Computed values

compound  symmetry  system  method  remark  surface energy [J/m2]
W24AsN47(10-1) surface  P1  -  r2SCAN  may be polar  1.5
Sr5NiPt2Zn2(010) surface  Cmcm  no spin  r2SCAN  -  0.4
CoGaAl2(001) surface  P42/mnm  no spin  r²SCAN+rVV10  -  1.8
TaW30N48(10-11) surface  P-31m  -  r2SCAN  -  2.1
Hf3N4  Cmcm  (001) surface  r2SCAN  -  1.5
NaMo3Se3(21-30) surface  P63/m  -  r²SCAN+rVV10  -  0.4
Ga3BO6(011) surface  Pnma  -  r2SCAN  -  1.4
Pd2In3Sn(211) surface  Pn-3m  -  r2SCAN  -  1.0